DFT results

LiFeH2P2O6 (space group No. 122)
functional: r2SCAN+U
largest magnetic moment from the spin density integrated over an atomic sphere: 4.06 μ_B
splitting between spin-up and spin-down bands averaged over the top 1 eV of filled states: 0.019 eV
average spin splitting in the lowest 1 eV of unoccupied states: 0.001 eV
altermagnetic stabilisation energy, min E_other − min EAM: 1.9 meV per magnetic atom

VScMgO4 (space group No. 12)
functional: r2SCAN+U
largest magnetic moment from the spin density integrated over an atomic sphere: 1.55 μ_B
altermagnetic stabilisation energy, min E_other − min EAM: -6.7 meV per magnetic atom

neptunium tetraboride (space group No. 127)
functional: DFT (r2SCAN)
largest magnetic moment from the spin density integrated over an atomic sphere: 3.31 μ_B
altermagnetic stabilisation energy, min E_other − min EAM: -148 meV per magnetic atom

CeRh2Sn2 (space group P4/nmm)
functional: DFT (r2SCAN)
largest magnetic moment from the spin density integrated over an atomic sphere: 1.01 μ_B